Calculations on CaCo4As2 (P42/mnm) with r2SCAN yield a mean Bader basin volume (Ca) of 12.2 Å³, a mean Bader basin volume (Co) of 12.2 Å³ and a mean Bader basin volume (As) of 19.6 Å³.
Calculations on Pd8Zn3P2 (Cmmm) with r2SCAN yield a colour CIELAB (L*) of 80, a colour CIELAB (a*) of 2, a colour CIELAB (b*) of 9 and a colour CIELAB (C*) of 9.
With r2SCAN+U shifted to the HSE06 gap, we obtain for YFeIrO6 (P-31c) a refractive index at long wavelengths of 2.99, an electronic permittivity of 8.91, a refractive index at 589 nm of 3.07, a birefringence at long wavelengths of 0.145, a birefringence at 589 nm of 0.023 and an onset of direct absorption at 1 per μm of 1.61 eV.
Calculations on CsNdZnTe3 (Cmcm, #63) with r2SCAN+rVV10 yield an electron mass (along a) of 0.24 m_e, an electron mass (along c) of 1.2 m_e and an electron mass (along b) of 2.9 m_e.